Relaxed structures from a DFT study of N on Si's site near the interface of pseudomorphic Si0.75Ge0.25 on Si(001)

They can include metastable forms and reference structures, such as a clean host or a free molecule. Learned potentials proposed many of the starting structures, and made any amorphous part.

A periodic cell (Ge60NSi419, net moment 1 μB), relaxed in HSE06:
480
Lattice="12.174 12.174 0 -12.174 12.174 0 0 0 32.9198" pbc="T T T"
Si -0.61 1.85 0.697
Ge -1.83 5.464 0.723
Si 1.832 6.677 0.711
Si -6.704 7.918 0.706
Si 5.471 7.92 0.707
Ge -3.05 9.126 0.716
Ge 9.122 9.13 0.716
Ge 0.635 10.299 0.691
Si -7.902 11.559 0.717
Si 4.275 11.557 0.716
Si -4.253 12.763 0.692
Si 7.916 12.766 0.69
Si -0.606 14.02 0.696
Si -9.135 15.2 0.713
Si 3.04 15.196 0.715
Si -5.492 16.456 0.69
Si 6.681 16.453 0.694
Ge -1.829 17.643 0.717
Si 1.83 18.85 0.708
Ge 0.63 22.477 0.693
Ge 0.012 0.02 2.093
Si -1.207 3.62 2.12
Si 2.406 4.842 2.064
Si -6.066 6.102 2.057
Si -2.418 7.302 2.127
Si 1.236 8.47 2.113
Si -7.316 9.729 2.087
Si 4.86 9.731 2.091
Si -3.692 10.967 2.096
Si 8.471 10.972 2.093
Ge 0.022 12.189 2.092
Si -8.514 13.382 2.082
Si 3.667 13.377 2.084
Ge -4.861 14.61 2.085
Ge 7.311 14.607 2.092
Si -1.201 15.799 2.108
Si 2.406 17.016 2.062
Si -6.066 18.277 2.056
Si -2.421 19.478 2.124
Si 1.229 20.642 2.109
Ge 4.251 5.487 3.442
Si -4.26 6.698 3.441
Ge 4.251 17.659 3.442
Si -4.261 18.876 3.442
Si 0.605 4.267 3.469
Si -0.584 7.882 3.485
Si 3.047 9.125 3.473
Si -5.5 10.339 3.461
Si 6.671 10.342 3.469
Ge -1.851 11.548 3.51
Ge 10.305 11.559 3.507
Si -10.307 12.778 3.473
Si 1.878 12.767 3.474
Si -6.703 13.96 3.464
Si 5.472 13.954 3.475
Si -3.005 15.192 3.481
Si 9.162 15.182 3.497
Si 0.605 16.441 3.466
Si -0.592 20.06 3.485
Si 3.04 21.295 3.464
Si 3.616 7.309 4.85
Si -4.874 8.504 4.793
Si 7.297 8.505 4.798
Si -9.71 10.958 4.819
Si 2.48 10.958 4.839
Si -6.084 12.161 4.836
Si 3.612 19.481 4.844
Si -1.202 21.874 4.84
Ge 1.211 2.427 4.881
Ge -3.638 4.867 4.864
Si 0.012 6.069 4.869
Si -1.175 9.69 4.853
Si 6.091 12.159 4.858
Si -2.444 13.403 4.895
Si 9.711 13.393 4.924
Ge 1.223 14.595 4.867
Ge -7.304 15.789 4.882
Ge 4.871 15.788 4.886
Ge -3.638 17.042 4.859
Si 0.004 18.243 4.865
Si 1.833 6.67 6.24
Ge -6.69 7.867 6.209
Ge 5.484 7.87 6.219
Ge -3.03 9.064 6.208
Si -7.914 11.593 6.189
Si 4.27 11.596 6.226
Si -4.281 12.796 6.215
Si 1.824 18.845 6.232
Ge -3.04 21.24 6.218
Ge 0.622 22.535 6.231
Si -0.641 1.815 6.284
Si 3.034 3.04 6.298
Si -1.785 5.454 6.261
Ge 0.656 10.336 6.261
Si 7.879 12.774 6.266
Si -0.622 13.976 6.266
Si 3.033 15.212 6.297
Si -5.464 16.414 6.269
Si 6.711 16.41 6.275
Si -1.79 17.627 6.263
Si 2.438 4.872 7.641
Si -2.442 7.237 7.629
Si 1.261 8.466 7.641
Ge -7.292 9.771 7.599
Ge 4.891 9.762 7.633
Ge -3.628 10.962 7.616
Si -8.525 13.368 7.605
Si 3.661 13.386 7.632
Si -4.865 14.591 7.609
Si 7.306 14.597 7.635
Si -1.195 15.801 7.625
Si 2.429 17.042 7.635
Si -6.09 18.211 7.638
Si 6.084 18.211 7.636
Si -2.458 19.41 7.635
Si 1.208 20.662 7.588
Si -0.002 0.02 7.657
Si -1.212 3.641 7.65
Ge 8.516 10.922 7.678
Si 0.013 12.185 7.651
Si -6.695 13.98 8.949
Si 0.619 4.26 9.01
Si 4.273 5.429 9.012
Si -4.263 6.635 8.982
Ge -0.606 7.905 9.015
Si -5.46 10.336 9
Si -1.788 11.558 9.026
Si 10.375 11.566 9.042
Si -10.338 12.798 9
Si 1.844 12.784 9.002
Si 5.481 14.009 8.994
Si -3.025 15.163 8.964
Si 9.129 15.195 9.007
Si 0.612 16.427 9.012
Si 4.263 17.605 9
Si -4.274 18.803 8.997
Ge -0.621 20.081 9.01
Ge 3.005 21.309 9.007
Ge 3.077 9.084 9.096
Si 6.688 10.268 9.099
Si -7.311 15.763 10.335
Si -3.661 16.972 10.306
Si 1.269 2.456 10.37
Si -3.68 4.835 10.364
Si 0.036 6.068 10.394
Ge -4.859 8.49 10.382
Si -1.214 9.752 10.42
Si -9.805 10.977 10.382
Si 2.39 10.967 10.393
Ge -6.058 12.179 10.374
Ge 6.124 12.181 10.398
Si -2.435 13.368 10.364
Si 9.739 13.384 10.382
Si 1.259 14.613 10.366
Si 4.872 15.804 10.393
Si 0.01 18.239 10.395
Ge 3.65 19.432 10.418
Si -1.226 21.927 10.421
Ge 7.267 8.381 10.526
Ge 3.765 7.193 10.556
Si -5.446 16.288 11.611
Ge -1.844 5.507 11.743
Ge -0.586 13.969 11.748
Ge -1.888 17.679 11.734
Ge -0.569 1.8 11.752
Si 3.069 3.07 11.761
Si 1.812 6.673 11.807
Si -6.682 7.869 11.8
Si -3.035 9.152 11.781
Si 9.13 9.162 11.79
Si 0.61 10.341 11.781
Ge -7.959 11.577 11.765
Ge 4.231 11.558 11.781
Si -4.219 12.781 11.773
Si 7.958 12.804 11.802
Si 3.048 15.217 11.768
Si 6.692 16.43 11.76
Si 1.792 18.837 11.799
Si 0.597 22.508 11.777
Si 5.564 7.66 12.162
Si 2.618 4.937 13.148
Si -2.474 7.336 13.146
Si 1.248 8.531 13.138
Si -8.56 13.424 13.145
Si -4.85 14.608 13.104
Si 7.353 14.642 13.135
Si -2.657 19.471 13.134
Si 1.164 20.672 13.131
Ge -1.137 3.686 13.186
Ge -7.326 9.704 13.187
Ge 4.885 9.698 13.222
Si -3.653 10.959 13.151
Si 8.521 10.974 13.168
Si 0.008 12.136 13.169
Si 3.623 13.408 13.162
Ge -1.232 15.836 13.173
Si 2.442 17.032 13.153
Si 6.093 18.236 13.163
Si 0.011 24.307 13.168
N 5.946 6.513 13.534
Si 4.542 5.721 14.407
Si -4.634 18.908 14.409
Si -3.033 3.098 14.537
Si 0.768 4.304 14.518
Si -4.271 6.71 14.53
Ge -0.619 7.958 14.515
Si -5.463 10.364 14.547
Si -1.834 11.566 14.516
Si 10.349 11.563 14.521
Si -10.343 12.756 14.515
Si 1.824 12.763 14.525
Ge -6.693 14.031 14.513
Ge 5.491 14.028 14.532
Si -3.11 15.267 14.523
Si 0.633 16.439 14.521
Si 4.255 17.66 14.528
Ge -0.743 20.086 14.501
Si 2.967 21.269 14.549
Si 3.008 9.141 14.582
Si 6.721 10.394 14.58
Si -7.238 15.973 15.819
Si -3.786 17.119 15.805
Ge 1.252 2.438 15.91
Si -3.654 4.9 15.907
Ge 0.038 6.084 15.925
Si 3.676 7.332 15.91
Si -4.871 8.534 15.901
Si 7.279 8.545 15.907
Si -1.237 9.787 15.926
Si -9.753 10.947 15.895
Si 2.418 10.972 15.92
Si -6.097 12.171 15.914
Si 6.083 12.187 15.942
Ge -2.475 13.416 15.901
Ge 9.727 13.41 15.911
Ge 1.22 14.606 15.92
Si 4.869 15.872 15.925
Ge -0.013 18.253 15.921
Si 3.639 19.474 15.903
Si -1.25 21.945 15.918
Si 3.121 3.129 17.225
Si -1.932 17.674 17.219
Si -0.604 1.848 17.306
Si -1.838 5.475 17.288
Si 1.877 6.718 17.301
Si -6.704 7.931 17.258
Si 5.471 7.963 17.293
Si -3.053 9.14 17.276
Si 9.111 9.137 17.271
Si 0.594 10.38 17.284
Si -7.929 11.571 17.258
Si 4.246 11.58 17.282
Si -4.305 12.778 17.301
Si 7.884 12.794 17.311
Si -0.636 14.02 17.307
Si 3.069 15.243 17.299
Si -5.481 16.46 17.282
Si 6.699 16.463 17.276
Si 1.84 18.885 17.298
Si 0.595 22.535 17.264
Si 0 0.01 18.639
Si 2.454 4.886 18.647
Si -6.093 6.112 18.635
Si 6.081 6.118 18.637
Si -2.432 7.315 18.636
Si 1.226 8.55 18.637
Si -7.313 9.753 18.629
Si -3.666 10.958 18.648
Si 8.506 10.96 18.645
Si -8.497 13.439 18.59
Si 3.653 13.407 18.648
Si -4.883 14.625 18.64
Si 7.296 14.635 18.648
Si -1.277 15.863 18.613
Si -2.452 19.49 18.628
Si 1.214 20.717 18.636
Si -1.224 3.665 18.657
Si 4.858 9.77 18.661
Si -0.017 12.194 18.655
Si 2.429 17.058 18.654
Si -3.05 3.054 20.012
Si 0.616 4.276 19.997
Si 4.269 5.498 20.011
Si -4.263 6.711 19.998
Si -0.603 7.924 19.994
Si -9.135 9.149 19.997
Si 3.036 9.156 20.016
Si -5.491 10.352 20.003
Si 6.688 10.364 20.017
Si -1.84 11.572 20.009
Si 10.343 11.572 19.996
Si -10.331 12.818 19.966
Si 1.818 12.804 20.004
Si -6.7 14.013 20.001
Si 5.475 14.017 20.012
Si -3.062 15.227 20.005
Si 0.572 16.459 19.977
Si 4.259 17.67 20.005
Si -4.27 18.888 20.003
Si -0.617 20.094 19.986
Si -9.733 10.987 21.343
Si 1.194 14.633 21.348
Si 1.218 2.446 21.353
Si -3.658 4.884 21.363
Si 0.004 6.1 21.359
Si 3.648 7.322 21.368
Si -4.875 8.531 21.365
Si 7.298 8.534 21.37
Si -1.22 9.745 21.362
Si 2.426 10.98 21.372
Si -6.092 12.184 21.36
Si 6.085 12.192 21.373
Si -2.446 13.401 21.364
Si 9.734 13.396 21.362
Si -7.306 15.838 21.365
Si 4.863 15.843 21.367
Si -3.663 17.057 21.362
Si -0.009 18.276 21.357
Si 3.647 19.496 21.361
Si -1.223 21.92 21.354
Si -0.609 1.834 22.715
Si 3.04 3.055 22.721
Si -1.826 5.488 22.719
Si 1.824 6.708 22.727
Si -6.7 7.922 22.725
Si 5.474 7.924 22.73
Si -3.046 9.137 22.724
Si 9.129 9.14 22.724
Si 0.601 10.36 22.727
Si -7.916 11.578 22.721
Si 4.256 11.582 22.729
Si -4.268 12.789 22.725
Si 7.913 12.791 22.731
Si -0.618 14.011 22.722
Si 3.026 15.236 22.714
Si -5.482 16.443 22.728
Si 6.692 16.445 22.727
Si -1.833 17.662 22.72
Si 1.82 18.882 22.718
Si 0.61 22.539 22.705
Si -0.003 0.008 24.078
Si -1.219 3.659 24.079
Si 2.431 4.878 24.084
Si -6.091 6.096 24.086
Si 6.082 6.095 24.088
Si -2.436 7.31 24.084
Si 1.213 8.533 24.087
Si -7.308 9.75 24.082
Si 4.865 9.752 24.087
Si -3.655 10.963 24.086
Si 8.521 10.964 24.089
Si -0.008 12.186 24.086
Si -8.525 13.402 24.082
Si 3.641 13.409 24.08
Si -4.873 14.615 24.086
Si 7.302 14.618 24.086
Si -1.224 15.836 24.083
Si 2.427 17.057 24.082
Si -2.438 19.486 24.084
Si 1.215 20.712 24.074
Si -3.043 3.048 25.445
Si 0.606 4.267 25.445
Si 4.257 5.482 25.446
Si -4.261 6.699 25.445
Si -0.612 7.919 25.447
Si -9.134 9.139 25.44
Si 3.04 9.139 25.446
Si -5.482 10.352 25.445
Si 6.693 10.353 25.447
Si -1.831 11.573 25.449
Si 10.349 11.573 25.446
Si -10.351 12.79 25.442
Si 1.82 12.793 25.445
Si -6.699 14.004 25.445
Si 5.472 14.008 25.441
Si -3.047 15.221 25.447
Si 0.604 16.444 25.444
Si 4.256 17.658 25.443
Si -4.262 18.874 25.446
Si -0.609 20.097 25.441
Si 1.216 2.441 26.806
Si -3.656 4.87 26.807
Si -0.004 6.091 26.808
Si 3.649 7.31 26.803
Si -4.87 8.525 26.805
Si 7.304 8.525 26.806
Si -1.22 9.744 26.808
Si -9.741 10.964 26.803
Si 2.432 10.965 26.805
Si -6.091 12.177 26.806
Si 6.081 12.18 26.804
Si -2.438 13.397 26.812
Si 9.739 13.397 26.809
Si 1.214 14.618 26.807
Si -7.307 15.829 26.806
Si 4.866 15.831 26.804
Si -3.657 17.045 26.808
Si -0.003 18.269 26.805
Si 3.648 19.485 26.8
Si -1.218 21.919 26.806
Si -0.608 1.832 28.171
Si 3.044 3.046 28.168
Si -1.83 5.476 28.168
Si 1.826 6.699 28.166
Si -6.697 7.911 28.161
Si 5.478 7.911 28.161
Si -3.045 9.134 28.17
Si 9.13 9.135 28.167
Si 0.609 10.351 28.167
Si -7.917 11.568 28.169
Si 4.257 11.569 28.169
Si -4.267 12.784 28.169
Si 7.908 12.786 28.165
Si -0.609 14.005 28.172
Si 3.044 15.221 28.167
Si -5.483 16.432 28.169
Si 6.691 16.433 28.168
Si -1.829 17.651 28.166
Si 1.826 18.874 28.165
Si 0.61 22.525 28.165
Si 0.005 0.003 29.526
Si -1.219 3.654 29.537
Si 2.436 4.873 29.527
Si 6.078 6.084 29.526
Si -2.442 7.3 29.525
Si 1.22 8.524 29.528
Si -7.302 9.735 29.52
Si 4.872 9.736 29.519
Si -3.654 10.96 29.532
Si 8.52 10.961 29.528
Si 0.005 12.176 29.527
Si -8.522 13.395 29.533
Si 3.652 13.396 29.532
Si -4.876 14.606 29.533
Si 7.298 14.606 29.531
Si -1.218 15.828 29.537
Si 2.436 17.048 29.526
Si 6.077 18.258 29.526
Si -2.441 19.476 29.523
Si 1.221 20.7 29.527
Si 0.616 4.262 30.892
Si 4.256 5.477 30.898
Si -4.272 6.692 30.883
Si -0.61 7.903 30.878
Si -9.12 9.123 30.888
Si 3.055 9.122 30.887
Si -5.483 10.346 30.888
Si 6.692 10.347 30.886
Si -1.821 11.57 30.886
Si 10.351 11.573 30.884
Si -10.346 12.781 30.894
Si 1.829 12.78 30.893
Si -6.699 13.998 30.904
Si 5.474 13.998 30.901
Si -3.049 15.21 30.893
Si 9.124 15.211 30.893
Si 0.617 16.435 30.891
Si 4.256 17.65 30.898
Si -4.271 18.868 30.882
Si -0.61 20.08 30.876
Si -3.68 4.862 32.24
Si 0.019 6.092 32.249
Si -4.899 8.51 32.242
Si 7.275 8.512 32.24
Si -1.219 9.73 32.22
Si -9.699 10.957 32.24
Si 2.478 10.956 32.239
Si -3.679 17.037 32.237
Si 0.019 18.268 32.243
Si -1.221 21.907 32.219
Si 1.219 2.434 32.256
Si 3.651 7.3 32.267
Si -6.084 12.166 32.262
Si 6.088 12.167 32.258
Si -2.428 13.388 32.261
Si 9.743 13.389 32.261
Si 1.222 14.607 32.255
Si -7.317 15.824 32.264
Si 4.857 15.823 32.266
Si 3.649 19.474 32.266

A periodic cell (Ge60NSi419, charge -1), relaxed in HSE06:
480
Lattice="12.174 12.174 0 -12.174 12.174 0 0 0 32.9198" pbc="T T T"
Si -0.61 1.846 0.698
Ge -1.829 5.46 0.725
Si 1.833 6.673 0.712
Si -6.703 7.914 0.706
Si 5.473 7.916 0.709
Ge -3.048 9.122 0.716
Ge 9.122 9.126 0.718
Ge 0.636 10.296 0.692
Si -7.902 11.555 0.718
Si 4.277 11.553 0.716
Si -4.252 12.76 0.694
Si 7.917 12.763 0.691
Si -0.604 14.017 0.698
Si -9.135 15.196 0.714
Si 3.042 15.192 0.716
Si 6.682 16.449 0.695
Si -5.492 16.452 0.692
Ge -1.828 17.639 0.718
Si 1.83 18.845 0.708
Ge 0.631 22.473 0.694
Ge 0.012 0.016 2.095
Si -1.206 3.616 2.122
Si 2.408 4.839 2.066
Si -6.065 6.098 2.058
Si -2.417 7.298 2.129
Si 1.238 8.466 2.115
Si -7.315 9.725 2.087
Si 4.862 9.727 2.092
Si -3.691 10.963 2.097
Si 8.471 10.969 2.095
Ge 0.024 12.185 2.093
Si -8.512 13.379 2.083
Si 3.67 13.373 2.085
Ge -4.86 14.607 2.087
Ge 7.312 14.604 2.094
Si -1.201 15.795 2.11
Si 2.408 17.012 2.063
Si -6.065 18.273 2.059
Si -2.421 19.473 2.126
Si 1.229 20.637 2.109
Ge 4.253 5.482 3.446
Si -4.258 6.694 3.443
Ge 4.252 17.654 3.444
Si -4.26 18.87 3.445
Si 0.607 4.262 3.47
Si -0.583 7.878 3.487
Si 3.048 9.119 3.475
Si -5.499 10.334 3.461
Si 6.673 10.337 3.472
Ge -1.848 11.543 3.511
Ge 10.306 11.554 3.509
Si -10.307 12.773 3.473
Si 1.882 12.761 3.474
Si 5.474 13.949 3.478
Si -6.702 13.956 3.466
Si -3.004 15.189 3.483
Si 9.163 15.177 3.5
Si 0.607 16.436 3.467
Si -0.591 20.055 3.486
Si 3.04 21.289 3.463
Si -4.872 8.5 4.795
Si 7.297 8.5 4.801
Si -9.711 10.95 4.816
Si 2.483 10.953 4.841
Si -6.082 12.155 4.835
Si 3.613 19.477 4.846
Si -1.203 21.868 4.843
Ge 1.213 2.422 4.882
Ge -3.636 4.863 4.866
Si 0.016 6.065 4.872
Si 3.619 7.304 4.853
Si -1.172 9.685 4.856
Si 6.093 12.153 4.861
Si -2.442 13.398 4.895
Si 9.712 13.387 4.927
Ge 1.225 14.588 4.867
Ge -7.3 15.784 4.887
Ge 4.873 15.784 4.888
Ge -3.638 17.037 4.863
Si 0.005 18.237 4.866
Si 1.837 6.662 6.244
Ge -6.689 7.863 6.211
Ge 5.488 7.86 6.225
Ge -3.029 9.061 6.21
Si -7.917 11.586 6.185
Si 4.272 11.588 6.231
Si -4.28 12.792 6.214
Si 1.824 18.841 6.234
Ge -3.039 21.23 6.222
Ge 0.622 22.53 6.232
Si -0.639 1.81 6.286
Si -1.782 5.449 6.264
Ge 0.659 10.329 6.265
Si 7.881 12.766 6.27
Si -0.618 13.972 6.264
Si -9.139 15.206 6.3
Si 3.033 15.207 6.299
Si -5.462 16.409 6.277
Si 6.713 16.405 6.278
Si -1.787 17.62 6.265
Si 2.448 4.866 7.645
Si -2.438 7.233 7.631
Si 1.269 8.46 7.646
Ge -7.291 9.768 7.6
Ge 4.894 9.754 7.639
Ge -3.627 10.96 7.617
Si -8.52 13.358 7.602
Si 3.662 13.381 7.634
Si -4.862 14.58 7.611
Si 7.308 14.591 7.637
Si -1.196 15.791 7.625
Si 2.427 17.037 7.637
Si -6.089 18.205 7.649
Si 6.086 18.207 7.638
Si -2.463 19.398 7.64
Si 1.207 20.657 7.591
Si -0.001 0.015 7.66
Si -1.208 3.638 7.653
Ge 8.515 10.912 7.684
Si 0.015 12.18 7.652
Si -6.701 13.98 8.946
Si 0.626 4.254 9.01
Si 4.284 5.396 9.024
Si -4.261 6.632 8.984
Ge -0.602 7.9 9.018
Si -5.46 10.336 9.002
Si -1.786 11.556 9.028
Si 10.375 11.56 9.043
Si -10.335 12.796 8.999
Si 1.844 12.779 9.006
Si 5.484 14.002 8.997
Si -3.025 15.166 8.966
Si 9.131 15.191 9.009
Si 0.609 16.423 9.011
Si 4.263 17.601 9.001
Si -4.264 18.77 9.01
Ge -0.624 20.073 9.011
Ge 3.004 21.307 9.007
Ge 3.086 9.068 9.108
Si 6.69 10.251 9.109
Si -3.729 16.918 10.329
Si 1.286 2.457 10.373
Si -3.677 4.832 10.366
Si 0.045 6.063 10.397
Ge -4.859 8.488 10.381
Si -1.212 9.749 10.42
Si -9.802 10.977 10.383
Si 2.394 10.961 10.395
Ge -6.051 12.184 10.369
Ge 6.124 12.172 10.4
Si -2.441 13.365 10.359
Si 9.743 13.381 10.384
Si 1.255 14.61 10.368
Si -7.232 15.756 10.355
Si 4.872 15.801 10.394
Si -0.006 18.23 10.399
Ge 3.646 19.429 10.419
Si -1.229 21.919 10.424
Ge 7.265 8.354 10.532
Ge 3.785 7.172 10.564
Ge -0.56 1.802 11.749
Ge -1.839 5.507 11.743
Ge -0.596 13.973 11.748
Si -9.07 15.254 11.74
Si -5.538 16.552 11.732
Ge -1.926 17.667 11.709
Si 1.822 6.67 11.81
Si -6.685 7.87 11.799
Si -3.037 9.157 11.782
Si 9.125 9.154 11.793
Si 0.611 10.34 11.782
Ge -7.955 11.587 11.762
Ge 4.232 11.554 11.789
Si -4.228 12.811 11.781
Si 7.96 12.802 11.802
Si 3.045 15.217 11.768
Si 6.693 16.43 11.76
Si 1.782 18.835 11.796
Si 0.596 22.507 11.776
Si 5.578 7.624 12.178
Si -4.877 14.697 13.012
Si 2.642 4.936 13.147
Si -2.473 7.339 13.143
Si 1.253 8.531 13.139
Si -3.658 10.974 13.141
Si -8.552 13.439 13.142
Si 7.354 14.641 13.134
Si -2.675 19.456 13.133
Si 1.159 20.671 13.131
Ge -1.13 3.686 13.186
Ge -7.328 9.709 13.183
Ge 4.891 9.682 13.211
Si 8.52 10.97 13.169
Si 0.005 12.139 13.166
Si 3.622 13.409 13.161
Ge -1.248 15.846 13.17
Si 2.437 17.033 13.152
Si 6.092 18.237 13.162
Si 0.014 24.308 13.167
N 5.9 6.652 13.68
Si 4.532 5.745 14.445
Si -4.641 18.935 14.448
Si -3.031 3.101 14.534
Si 0.781 4.309 14.511
Si -4.271 6.714 14.527
Ge -0.618 7.962 14.513
Si -5.462 10.372 14.541
Si -1.839 11.571 14.512
Si 10.35 11.565 14.518
Si -10.337 12.762 14.508
Si 1.82 12.766 14.524
Ge 5.49 14.031 14.531
Ge -6.664 14.054 14.482
Si -3.147 15.269 14.491
Si 0.623 16.441 14.514
Si 4.252 17.663 14.525
Ge -0.755 20.083 14.494
Si 2.966 21.273 14.545
Si 3.013 9.145 14.582
Si 6.716 10.395 14.58
Si -7.236 15.974 15.813
Si -3.788 17.121 15.8
Ge 1.254 2.441 15.906
Si -3.655 4.903 15.905
Ge 0.04 6.086 15.922
Si 3.659 7.345 15.933
Si -4.872 8.54 15.896
Si 7.287 8.567 15.931
Si -1.239 9.792 15.922
Si -9.751 10.953 15.891
Si 2.417 10.975 15.917
Si -6.096 12.189 15.895
Si 6.082 12.19 15.94
Ge -2.486 13.431 15.882
Ge 9.727 13.412 15.909
Ge 1.214 14.611 15.916
Si 4.866 15.876 15.923
Ge -0.017 18.255 15.918
Si 3.637 19.479 15.901
Si -1.25 21.946 15.916
Si 3.124 3.134 17.221
Si -7.923 11.581 17.247
Si -1.938 17.677 17.216
Si -0.602 1.853 17.303
Si -1.838 5.479 17.284
Si 1.864 6.73 17.315
Si -6.705 7.936 17.254
Si 5.468 7.972 17.299
Si -3.054 9.144 17.273
Si 9.117 9.155 17.285
Si 0.591 10.385 17.281
Si 4.244 11.583 17.281
Si -4.306 12.784 17.292
Si 7.883 12.799 17.31
Si -0.647 14.026 17.297
Si 3.065 15.246 17.296
Si -5.482 16.465 17.28
Si 6.697 16.468 17.274
Si 1.837 18.889 17.295
Si 0.596 22.54 17.259
Si 0 0.014 18.637
Si 2.453 4.89 18.646
Si -6.094 6.117 18.632
Si 6.08 6.123 18.637
Si -2.434 7.319 18.633
Si 1.216 8.56 18.645
Si -7.314 9.761 18.622
Si -3.669 10.964 18.642
Si -0.022 12.202 18.648
Si -8.497 13.443 18.587
Si 3.651 13.412 18.646
Si -4.884 14.628 18.636
Si 7.294 14.64 18.647
Si -1.28 15.868 18.61
Si -2.452 19.494 18.628
Si 1.213 20.721 18.633
Si -1.224 3.669 18.655
Si 4.856 9.777 18.667
Si 8.508 10.974 18.655
Si 2.426 17.062 18.651
Si -3.051 3.059 20.01
Si 0.615 4.279 19.997
Si 4.267 5.503 20.011
Si -4.265 6.716 19.995
Si -0.61 7.931 19.998
Si -9.134 9.155 19.992
Si 3.032 9.163 20.019
Si -5.492 10.358 19.999
Si 6.687 10.372 20.02
Si -1.843 11.577 20.005
Si 10.345 11.582 20.001
Si -10.331 12.822 19.964
Si 1.813 12.809 20
Si -6.701 14.017 19.998
Si 5.473 14.021 20.01
Si -3.064 15.231 20.003
Si 0.57 16.463 19.975
Si 4.257 17.674 20.002
Si -4.271 18.893 20.003
Si -0.617 20.098 19.986
Si -9.735 10.991 21.341
Si 1.192 14.638 21.347
Si 1.218 2.449 21.353
Si -3.659 4.889 21.362
Si 0.002 6.104 21.358
Si 3.646 7.327 21.368
Si -4.877 8.535 21.362
Si 7.297 8.54 21.37
Si -1.226 9.752 21.363
Si 2.423 10.987 21.372
Si -6.093 12.188 21.358
Si 6.084 12.198 21.375
Si -2.448 13.406 21.363
Si 9.734 13.404 21.366
Si -7.307 15.842 21.363
Si 4.862 15.848 21.365
Si -3.664 17.062 21.361
Si -0.01 18.28 21.356
Si 3.646 19.501 21.358
Si -1.223 21.924 21.354
Si -0.608 1.839 22.718
Si 3.039 3.058 22.721
Si -1.827 5.492 22.718
Si 1.822 6.711 22.727
Si -6.701 7.925 22.723
Si 5.473 7.929 22.73
Si -3.05 9.142 22.725
Si 9.129 9.144 22.725
Si 0.598 10.364 22.727
Si -7.917 11.581 22.72
Si 4.253 11.586 22.729
Si -4.269 12.793 22.724
Si 7.912 12.796 22.732
Si -0.619 14.014 22.721
Si 3.025 15.239 22.712
Si -5.483 16.447 22.727
Si 6.691 16.449 22.725
Si -1.833 17.666 22.719
Si 1.82 18.886 22.716
Si 0.61 22.542 22.704
Si -0.003 0.011 24.078
Si -1.219 3.664 24.081
Si 2.43 4.881 24.084
Si -6.092 6.099 24.085
Si 6.082 6.098 24.087
Si -2.438 7.314 24.083
Si 1.211 8.536 24.086
Si -7.309 9.752 24.081
Si 4.864 9.755 24.086
Si -3.658 10.967 24.086
Si 8.52 10.967 24.089
Si -0.01 12.189 24.086
Si -8.526 13.404 24.082
Si 3.639 13.413 24.08
Si -4.874 14.618 24.086
Si 7.302 14.622 24.087
Si -1.225 15.839 24.083
Si 2.427 17.06 24.081
Si -2.438 19.489 24.083
Si 1.214 20.715 24.073
Si -3.044 3.051 25.445
Si 0.606 4.27 25.446
Si 4.257 5.484 25.446
Si -4.262 6.701 25.445
Si -0.613 7.921 25.447
Si -9.134 9.14 25.44
Si 3.039 9.141 25.446
Si -5.483 10.354 25.446
Si 6.692 10.356 25.447
Si -1.832 11.575 25.449
Si 10.348 11.575 25.446
Si -10.352 12.792 25.442
Si 1.819 12.795 25.445
Si -6.7 14.006 25.445
Si 5.471 14.011 25.441
Si -3.047 15.223 25.446
Si 0.604 16.446 25.444
Si 4.256 17.66 25.443
Si -4.262 18.875 25.446
Si -0.609 20.098 25.44
Si 1.215 2.442 26.807
Si -3.656 4.873 26.807
Si -0.004 6.093 26.809
Si 3.648 7.311 26.803
Si -4.87 8.526 26.805
Si 7.304 8.527 26.805
Si -1.221 9.746 26.809
Si -9.741 10.965 26.803
Si 2.431 10.967 26.805
Si -6.092 12.179 26.807
Si 6.08 12.182 26.804
Si -2.439 13.399 26.812
Si 9.738 13.399 26.809
Si 1.213 14.62 26.807
Si -7.308 15.831 26.806
Si 4.866 15.833 26.804
Si -3.657 17.046 26.808
Si -0.003 18.271 26.805
Si 3.648 19.486 26.801
Si -1.218 21.92 26.806
Si -0.608 1.832 28.172
Si 3.044 3.046 28.169
Si -1.83 5.476 28.169
Si 1.826 6.7 28.167
Si -6.697 7.911 28.161
Si 5.478 7.911 28.161
Si -3.046 9.134 28.17
Si 9.13 9.135 28.167
Si 0.609 10.351 28.167
Si -7.917 11.568 28.17
Si 4.257 11.569 28.169
Si -4.267 12.784 28.17
Si 7.908 12.786 28.165
Si -0.609 14.006 28.172
Si 3.044 15.221 28.167
Si -5.483 16.433 28.17
Si 6.691 16.433 28.168
Si -1.829 17.651 28.166
Si 1.826 18.874 28.165
Si 0.61 22.525 28.165
Si -1.219 3.654 29.538
Si 2.436 4.873 29.528
Si 6.078 6.084 29.527
Si -2.441 7.3 29.526
Si 1.22 8.524 29.529
Si -7.302 9.735 29.521
Si 4.872 9.735 29.52
Si -3.654 10.96 29.532
Si 8.52 10.961 29.528
Si -12.169 12.176 29.527
Si 0.005 12.176 29.528
Si -8.522 13.395 29.535
Si 3.652 13.396 29.532
Si -4.876 14.605 29.534
Si 7.298 14.606 29.532
Si -1.219 15.828 29.537
Si 2.436 17.047 29.526
Si 6.078 18.257 29.526
Si -2.441 19.476 29.523
Si 1.221 20.7 29.527
Si 0.617 4.261 30.893
Si 4.257 5.475 30.899
Si -4.271 6.691 30.884
Si -0.609 7.901 30.879
Si -9.119 9.121 30.889
Si 3.056 9.12 30.888
Si -5.482 10.345 30.889
Si 6.693 10.345 30.886
Si -1.821 11.569 30.886
Si 10.351 11.571 30.885
Si -10.346 12.78 30.895
Si 1.83 12.779 30.894
Si -6.698 13.996 30.905
Si 5.475 13.997 30.902
Si -3.048 15.209 30.894
Si 9.124 15.209 30.893
Si 0.617 16.433 30.891
Si 4.256 17.648 30.898
Si -4.271 18.866 30.883
Si -0.61 20.078 30.876
Si -3.679 4.86 32.241
Si -4.898 8.508 32.242
Si 7.275 8.51 32.242
Si -1.217 9.728 32.22
Si -9.698 10.955 32.241
Si 2.479 10.954 32.239
Si -3.679 17.035 32.238
Si 0.019 18.265 32.243
Si -1.221 21.905 32.22
Si 1.22 2.432 32.257
Si 0.019 6.09 32.25
Si 3.651 7.298 32.268
Si -6.083 12.164 32.263
Si 6.09 12.164 32.258
Si -2.428 13.386 32.262
Si 9.743 13.387 32.262
Si 1.223 14.605 32.257
Si -7.317 15.822 32.266
Si 4.857 15.821 32.266
Si 3.65 19.472 32.266
